Calculated properties

SrCaAuP [Cm] was studied in LDA (VWN) (remark: doubtful: it includes the strain energy of another functional's geometry), where its Sr$_{2}$AuP–Ca$_{2}$AuP mixing energy (R3m endmembers as reference) equals 13.23 meV/atom.